crystal; symmetry; functional; calculated minimum direct energy gap [eV]
BaAgAs; P6_3/mmc; LAK; 0.654